First-principles data

* BaEuHf2O6 (P4/mmm, No. 123), keeping the BaEuTi2O6 lattice: DFT (PBEsol) mean nearest-neighbour distance 2.124 angstrom, average distance from the Hf site to its 6 nearest neighbors 1.966 angstrom
* GeSb2S4 (I-4m2), on the lattice of GeSb2Se4: DFT (r2SCAN) mean nearest-neighbour distance 2.767 angstrom, mean distance between the S site and its first-shell neighbors 2.829 angstrom
* Nb2SSe3, sheet: DFT (PBE) mean nearest-neighbour distance 2.538 angstrom, vertical distance between the top and bottom atoms 3.416 angstrom, length of lattice vector a 3.442 angstrom, cell length b 5.968 angstrom, average distance from the Nb site to its 6 nearest neighbors 2.583 angstrom
* manganese sulfide (P63/mmc, No. 194), ε = -3.6% along [0001], all other strain components zero: DFT (PBE) mean nearest-neighbour distance 2.496 angstrom, shortest Mn–neighbor distance in the first coordination shell 2.496 angstrom, largest Mn–ligand distance in the first coordination shell 2.496 angstrom